Calculated properties

Task: estimate the B3LYP-D4/C-PCM result for the third transition state in the aqueous cleavage of the Si-O bond of Si-OH at a corner of the cube Si8O12, whose other corners bear H (a cluster model of SiO2) by water (3 further explicit waters, in pure water, associative path; at this point: 2 H transfers).
Answer: Si-O distance (bond to the leaving group) 1.785 Å and magnitude of the imaginary frequency 687 cm-1

Task: estimate the B3LYP-D4/C-PCM result for the second transition state in the aqueous cleavage of the Si-O bond of Si(NH2)2(OH)-OSiH3 (a cluster model of silicon oxynitride) by H3PO4 with H3O⁺ (3 further explicit waters, etchant at 1 mol/L, its parts already together, associative path; at this point: H transfer).
Answer: Si-O distance (bond to the leaving group) 1.650 Å and magnitude of the imaginary frequency 464 cm-1

Task: estimate the B3LYP-D4/C-PCM result for the first intermediate in the aqueous cleavage of the Si-O bond of SiF3-OTi(OH)3 (a cluster model of a silicate of Ti) by water (3 further explicit waters, in pure water, associative path; at this point: adduct).
Answer: Si-O distance (bond to the leaving group) 1.654 Å

Task: estimate the B3LYP-D4/C-PCM result for the first transition state in the aqueous cleavage of the Si-O bond of SiF3-OSn(OH)3 (a cluster model of a silicate of Sn) by F⁻ (3 further explicit waters, etchant at 1 mol/L, associative path; at this point: Si-F forms).
Answer: Si-O distance (bond to the leaving group) 1.579 Å, magnitude of the imaginary frequency 163 cm-1, Si-F distance (forming bond) 2.293 Å and angle between the forming bond and the bond to the leaving group 85 degrees